First-principles data

DFT (r2SCAN) run on Ta10NiIr (P-1) finished: mean distance from Ni to its 8 nearest neighbours = 2.779 Å